Crystal, Symmetry, System, Functional, Substitution energy E_sub [eV]
3R-NbSe2, -, "substitutional Bi impurity at the Se site (site 1 of 2), 1 in 32", rVV10, 1.56
paratellurite (TeO2), -, "substitutional Pd impurity at the Te site, 1 in 8", HSE06 hybrid DFT, 3.79
Zn2SSe, Pm, "substitutional P impurity at the Se site (site 2 of 4), 1 in 8", r2SCAN+rVV10, 2.14
SnGe6Si9, Pm, "substitutional P impurity at the Si site (site 1 of 9), 1 in 18", DFT-LDA, 0.21